Task: estimate the r2SCAN+U result for La4Co3FeO12 in P-1.
Answer: modulus of elasticity in shear 78 GPa and Young's modulus E 202 GPa

Q: What does DFT (r2SCAN) give for Sr3Au2 in R-3?
A: The modulus of elasticity in shear is 11 GPa and the Young's modulus E is 30 GPa.

Task: estimate the DFT (r2SCAN) result for Ti5NbC3 in C2/m.
Answer: modulus of elasticity in shear 119 GPa and Young's modulus E 298 GPa

Q: What does DFT (r2SCAN) give for spinel Y2CdSe4 in Fd-3m?
A: The modulus of elasticity in shear is 20 GPa and the Young's modulus E is 53 GPa.

Task: estimate the r2SCAN+U result for Zn4Cr3P8O28Te in P1.
Answer: modulus of elasticity in shear 34 GPa and Young's modulus E 85 GPa

Task: estimate the DFT (r2SCAN) result for MoCrB2 in I41md.
Answer: modulus of elasticity in shear 208 GPa and Young's modulus E 494 GPa

Q: What does r2SCAN+rVV10 give for β-Ag2MoO4?
A: The modulus of elasticity in shear is 13 GPa and the Young's modulus E is 38 GPa.

Task: estimate the DFT (r2SCAN) result for GdMnB4 in Pbam.
Answer: modulus of elasticity in shear 189 GPa and Young's modulus E 426 GPa

Q: What does r2SCAN+rVV10 give for Ag2HgSe2 in C2/m?
A: The modulus of elasticity in shear is 11 GPa and the Young's modulus E is 30 GPa.

Task: estimate the r2SCAN+rVV10 result for Mg4HgS5 in R3m.
Answer: modulus of elasticity in shear 18 GPa and Young's modulus E 50 GPa

Task: estimate the r2SCAN+rVV10 result for LaCoSi3 in I4mm.
Answer: modulus of elasticity in shear 77 GPa and Young's modulus E 192 GPa

Task: estimate the DFT (r2SCAN) result for TaZn2Al in P4/mmm.
Answer: modulus of elasticity in shear 95 GPa and Young's modulus E 233 GPa

Task: estimate the DFT (PBEsol) result for Sc8As4S3 in C2/m.
Answer: modulus of elasticity in shear 58 GPa and Young's modulus E 143 GPa

Task: estimate the DFT (r2SCAN) result for Nd5Ir3 in P4/ncc.
Answer: modulus of elasticity in shear 23 GPa and Young's modulus E 63 GPa

Task: estimate the r2SCAN+rVV10 result for Th5SbTe4 in P4/mmm.
Answer: modulus of elasticity in shear 56 GPa and Young's modulus E 139 GPa

Q: What does r2SCAN+rVV10 give for LaCuCdAs2 in P3m1?
A: The modulus of elasticity in shear is 20 GPa and the Young's modulus E is 54 GPa.

Q: What does r2SCAN+rVV10 give for KCuTiTe3 in P2_1/m?
A: The modulus of elasticity in shear is 14 GPa and the Young's modulus E is 37 GPa.

Q: What does r2SCAN+rVV10 give for TiTaSe in P4/nmm?
A: The modulus of elasticity in shear is 50 GPa and the Young's modulus E is 122 GPa.

Q: What does r2SCAN+rVV10 give for RbCdCl3 in Pnma?
A: The modulus of elasticity in shear is 12 GPa and the Young's modulus E is 32 GPa.

Task: estimate the DFT (r2SCAN) result for Fe5Zn3 in Cmmm.
Answer: modulus of elasticity in shear 51 GPa and Young's modulus E 136 GPa

Q: What does DFT (r2SCAN) give for La7Rh3 in P6_3mc?
A: The modulus of elasticity in shear is 13 GPa and the Young's modulus E is 35 GPa.

Task: estimate the r2SCAN+rVV10 result for K2Cu2GeSe4 in Ibam.
Answer: modulus of elasticity in shear 14 GPa and Young's modulus E 37 GPa

Q: What does DFT (r2SCAN) give for Ca3Mg2Cu2P4 in P-3m1?
A: The modulus of elasticity in shear is 51 GPa and the Young's modulus E is 124 GPa.

Task: estimate the DFT (r2SCAN) result for Ta3Pd2 in I4/mmm.
Answer: modulus of elasticity in shear 65 GPa and Young's modulus E 176 GPa

Task: estimate the r2SCAN+rVV10 result for Ca2MgTeO6 in P21/c.
Answer: modulus of elasticity in shear 84 GPa and Young's modulus E 212 GPa

Task: estimate the r2SCAN+D4 result for HgAs2 in C2/m.
Answer: modulus of elasticity in shear 18 GPa and Young's modulus E 46 GPa

Q: What does r2SCAN+U give for Mg24CdZn4Ni3O32 in I4/mmm?
A: The modulus of elasticity in shear is 119 GPa and the Young's modulus E is 290 GPa.

Task: estimate the r2SCAN+rVV10 result for In2GeSe4 in C2/m.
Answer: modulus of elasticity in shear 24 GPa and Young's modulus E 64 GPa

Q: What does DFT (r2SCAN) give for CaNi3ZnAl in P-62m?
A: The modulus of elasticity in shear is 59 GPa and the Young's modulus E is 150 GPa.

Task: estimate the DFT (r2SCAN) result for UTi4N4 in I4/m.
Answer: modulus of elasticity in shear 133 GPa and Young's modulus E 331 GPa

Q: What does DFT (r2SCAN) give for ScTi7Ta8C16 in P-1?
A: The modulus of elasticity in shear is 221 GPa and the Young's modulus E is 528 GPa.

Q: What does DFT (r2SCAN) give for Y3MnNi8 in R3m?
A: The modulus of elasticity in shear is 53 GPa and the Young's modulus E is 140 GPa.